InGaZnO₄ in the amorphous state, O atom (bonded to 2 Ga and 1 Zn; 2.19 Å from the defect) at interstitial H (charge -1; as a hydroxyl; nearest metals Ga at 2.4 Å, Ga at 2.5 Å, Zn at 2.8 Å, Ga at 2.9 Å and Ga at 3.1 Å) | HSE06 on r²SCAN geometries (remark: such values missed their lab check; a learned potential made the glass; metals trap two of the electrons, and in HSE06 such forms are almost never as stable as charge +1) | ¹⁷O QCC (C_Q): 5.65 MHz
the gas-phase ion-pair formation e⁻ + MoS3 → MoS2⁺ + S⁻ + e⁻ | r²SCAN-D4//ωB97X-D3(BJ) (remark: not checked against measurements; the double hybrid and the other functionals disagree) | 0 K thermochemical threshold energy: 10.36 eV
TaCl₅* on m-HfO₂(001) fluorinated with 7.6 bridging F per nm², associative (non-dissociative) adsorption at 0.95 nm⁻² | ωB97M-V//r²SCAN+rVV10 (remark: not checked against measurements; one of several forms of this termination; the surface is metastable, as it has a lower form) | adsorption energy E_ads (negative = exothermic): -2.05 eV
F2 adsorbed on α-cristobalite SiO2(101) with 2.4 OSiMe3 and 2.4 OH per nm², coverage 0.61 per nm², intact | ωB97M-V//r²SCAN+rVV10 (remark: not checked against measurements; one of several forms of this termination; at best metastable, as a reacted form is lower in r2SCAN+rVV10) | adsorption energy E_ads (negative = exothermic): -0.11 eV